Calculated properties

Crystal  Space group  System  Theory  Remark  Result
Al16Zn8MnW6V  No. 6  -  r2SCAN+rVV10  -  magnetic moment per atom 0.00 μB/atom
Cs2Ba3Ag3Au15  R3m  -  r2SCAN+rVV10  -  calculated bandgap energy 0.00 eV
PdSrO3  No. 62  -  r2SCAN+rVV10  -  enthalpy of formation -1.71 eV atom⁻¹
Mg2PtSn2O8  C2/m  -  HSE06  -  calculated bandgap energy 4.04 eV
NbSrO3  No. 14  -  r2SCAN  -  ρ 5.74 g cm⁻³; energy relative to the most stable decomposition products 160 meV/atom; E_coh per atom 6.28 eV atom⁻¹
AuCo8Li7C32O32  No. 160  -  r2SCAN  -  enthalpy of formation -0.79 eV atom⁻¹
Ba4C26F5  No. 174  -  r2SCAN  -  weighted surface energy of the Wulff shape 0.52 J m-2; fraction of the Wulff shape covered by the predominant {hkl} family 69 %; flatness of the Wulff polyhedron 9.94; elongation of the Wulff shape 1; sphericity Ψ of the equilibrium particle shape 0.45
Cd2RuCl6  Pnnm  -  r2SCAN+rVV10  -  ρ 4.48 g cm⁻³; energy relative to the most stable decomposition products 76 meV/atom; E_coh per atom 3.01 eV atom⁻¹
In2O5C  No. 55  -  r2SCAN  -  ρ 5.35 g cm⁻³; energy relative to the most stable decomposition products 105 meV/atom; E_coh per atom 4.87 eV atom⁻¹
Ga3AlO6  Cm  -  r2SCAN  -  volume 10.2 Å^3/atom
Sb2SeS2  No. 62  -  r2SCAN+rVV10  -  enthalpy of formation -0.31 eV atom⁻¹
Ni15Sc6Si7  No. 160  -  r2SCAN  the magnetic order is undecided  site magnetic moment (max.) 0.03 Bohr magnetons; spontaneous magnetization 0.02 T; absolute DOS spin polarization at E_F 5 %; energy of the lowest non-ferromagnetic order relative to the ferromagnetic state 3 meV per magnetic atom
Sc2CuSr2BaLiO5Te2  No. 119  -  G0W0 with the Wannier-Mott model (from r2SCAN)  with the binding by the Wannier-Mott model  calculated optical band gap (G0W0-BSE) 3.13 eV; lowest zero-momentum exciton energy E_X (G0W0/BSE) 3.21 eV
ZnCu16Sr7O24  No. 6  -  r2SCAN+U  -  volume 13.0 Å^3/atom
TlMgAs  No. 11  temperature: 300  r2SCAN  -  phonon thermal conductivity along the c axis at room temperature from r2SCAN Boltzmann transport calculations 0.81 W/(m·K)
SnTi3NiMgO10  No. 2  -  HSE06  the magnetic order is undecided  magnetic moment per atom 0.12 μB/atom
Rh2ZrMg  No. 194  -  r2SCAN  -  incompressibility 145 GPa
In7TlP8S32(100) surface  No. 82  -  r2SCAN+rVV10  -  semilocal ionisation potential IP = E_vac − E_V 6.81 eV; semilocal electron affinity χ = E_vac − E_C 4.71 eV
carborundum  No. 26  ion: Cu, by: interstitial, directions: 1  r2SCAN (on a learned potential's structures, which DFT didn't relax again where its forces were small, with any size correction from that potential's own relaxations)  here with no correction for the supercell's size  E_m (Cu_i, lowest-barrier path) 4.58 eV
SnCa2S4  No. 62  -  r2SCAN  -  enthalpy of formation -1.62 eV atom⁻¹
Pt2ZnAl  I4/mmm  -  r2SCAN+rVV10  -  volume 14.1 Å^3/atom
RbY2AsS2  P-3m1  -  r2SCAN  -  magnetic moment per atom 0.00 μB/atom
NiCuAl2  Fm-3m  neutral Cu vacancy, Cu-rich  r2SCAN  -  formation energy E_f 0.25 eV
CdCu2GeTe2S2  No. 5  -  r2SCAN+rVV10  -  enthalpy of formation -0.34 eV atom⁻¹